First-principles data

Lu7HfW11SbO48 (No. 1) | HSE | computed band gap with SOC: 4.96 eV
La3ThW6O24 (P-1) | HSE | computed band gap with SOC: 2.23 eV | mass per unit volume: 6.92 g/cm³ | signed distance to the hull of all other phases (positive above): 31 meV per atom
Na7InCl8 (No. 123) | HSE | computed band gap with SOC: 3.14 eV